Calculated properties

crystal & symmetry & case & method & result \\
\hline
Ca$_3$MnReS$_7$ & I4mm & - & DFT-PBEsol & near-Fermi-level density of states (DOS, window half-width ≈ 0.4 eV) 0.444 states/eV per atom; DOS spin polarization near E$_F$ 18.06 %; maximum site-projected spin moment 3.069 μB \\
Fe$_2$GeS$_4$ & Fd$\bar{3}$m & - & LAK & near-Fermi-level density of states (DOS, window half-width ≈ 0.4 eV) 0.174 states/eV per atom \\
ordered TiSe$_{1.5}$Te$_{0.5}$ & P$\bar{3}$m1 & - & PBE+D3(BJ) & near-Fermi-level density of states (DOS, window half-width ≈ 0.4 eV) 0.406 states/eV per atom \\
FeS$_6$Ta$_3$ & P6$_3$22 & spins ferromagnetic & PW91 & near-Fermi-level density of states (DOS, window half-width ≈ 0.4 eV) 0.377 states/eV per atom; DOS spin polarization near E$_F$ 6.13 %; maximum site-projected spin moment 0.607 μB \\
B$_4$Mn & Immm & no spin & DFT-PBE & near-Fermi-level density of states (DOS, window half-width ≈ 0.4 eV) 0.300 states/eV per atom \\
ordered CdSe$_{0.5}$Te$_{0.5}$ & P$\bar{3}$m1 & - & PBE+D3(BJ) & near-Fermi-level density of states (DOS, window half-width ≈ 0.4 eV) 0.259 states/eV per atom \\
Al$_2$ClGa$_2$La$_3$ & Cm & - & DFT-PBEsol & near-Fermi-level density of states (DOS, window half-width ≈ 0.4 eV) 0.436 states/eV per atom \\
N$_2$TaW & Pmm2 & +1.5% biaxial strain in the (001) plane & DFT-r2SCAN & near-Fermi-level density of states (DOS, window half-width ≈ 0.4 eV) 0.390 states/eV per atom; E$_{strain}$ 12.00 meV/atom; half-trace of the in-plane stress tensor (compression negative) 11.91 GPa \\
AuGaTe$_2$ & I4/mcm & on the lattice of InGaTe2 & DFT-PBEsol & near-Fermi-level density of states (DOS, window half-width ≈ 0.4 eV) 0.876 states/eV per atom \\
CoCu$_2$SnTe$_4$ & C2 & - & DFT-PBEsol & near-Fermi-level density of states (DOS, window half-width ≈ 0.4 eV) 0.572 states/eV per atom; maximum site-projected spin moment 1.682 μB \\
MoReS$_2$Te$_2$ & Imm2 & -1% biaxial strain in the (010) plane & DFT-r2SCAN & near-Fermi-level density of states (DOS, window half-width ≈ 0.4 eV) 0.363 states/eV per atom; E$_{strain}$ 1.889 meV/atom; half-trace of the in-plane stress tensor (compression negative) -1.382 GPa \\
MoS$_8$Sn$_2$Ta & Pmm2 & +0.5% biaxial strain in the (010) plane & DFT-r2SCAN & near-Fermi-level density of states (DOS, window half-width ≈ 0.4 eV) 0.327 states/eV per atom \\
NbTaSi2 & Pmm2 & at 2.5 GPa & RPBE & near-Fermi-level density of states (DOS, window half-width ≈ 0.4 eV) 0.470 states/eV per atom \\
C$_3$HfMoTa & C2/m & - & DFT-r2SCAN & near-Fermi-level density of states (DOS, window half-width ≈ 0.4 eV) 0.369 states/eV per atom \\
CSi$_3$ & P3m1 & +0.8% biaxial strain in the (0001) plane & DFT-PBEsol & near-Fermi-level density of states (DOS, window half-width ≈ 0.4 eV) 0.211 states/eV per atom; E$_{strain}$ 0.555 meV/atom; half-trace of the in-plane stress tensor (compression negative) 1.382 GPa \\
CoNi$_3$Si$_8$ & Cmmm & +1.5% uniaxial strain along [010] & DFT-PBE & near-Fermi-level density of states (DOS, window half-width ≈ 0.4 eV) 0.199 states/eV per atom \\
AgAu$_4$CuSn$_6$ & P3m1 & +1.5% uniaxial strain along [0001], other dimensions held & DFT-PBEsol & near-Fermi-level density of states (DOS, window half-width ≈ 0.4 eV) 0.348 states/eV per atom; uniaxial stress (+ tensile, − compressive) 2.339 GPa \\
Au$_2$MgP & Pnma & on the lattice of MgNi2P & AM05 & near-Fermi-level density of states (DOS, window half-width ≈ 0.4 eV) 0.267 states/eV per atom \\
CoNiSi4 & C2/m & +1.5% uniaxial strain along [001] & DFT-PBE & near-Fermi-level density of states (DOS, window half-width ≈ 0.4 eV) 0.200 states/eV per atom; E$_{strain}$ 1.631 meV/atom; uniaxial stress (+ tensile, − compressive) 2.764 GPa \\
MnPtAgPb & P-43m & - & SCAN & near-Fermi-level density of states (DOS, window half-width ≈ 0.4 eV) 0.355 states/eV per atom; DOS spin polarization near E$_F$ -21.03 %; maximum site-projected spin moment 4.213 μB \\
W3MoGeSi7 & Pmm2 & - & DFT (LDA) & near-Fermi-level density of states (DOS, window half-width ≈ 0.4 eV) 0.144 states/eV per atom \\
CuInO & Aem2 & -3% uniaxial strain along [100], other dimensions held & revPBE & near-Fermi-level density of states (DOS, window half-width ≈ 0.4 eV) 0.181 states/eV per atom; E$_{strain}$ 3.457 meV/atom; uniaxial stress (+ tensile, − compressive) -2.000 GPa \\
As$_4$Mg$_7$Mn & P$\bar{4}$2m & - & r2SCAN+rVV10 & near-Fermi-level density of states (DOS, window half-width ≈ 0.4 eV) 0.403 states/eV per atom; DOS spin polarization near E$_F$ -21.90 %; maximum site-projected spin moment 3.825 μB \\
YW6P4Cl4 & P-1 & - & DFT-PBE & near-Fermi-level density of states (DOS, window half-width ≈ 0.4 eV) 0.257 states/eV per atom \\